Calculated properties

When Na2LiTaS4 in P-42m is calculated with r2SCAN+rVV10, the energy above the hull (EAH) is 106 meV atom⁻¹, the cohesive energy is 4.32 eV/atom, the density is 2.14 g/cc and the heat of formation with spin-orbit effects included is -1.250 eV/atom.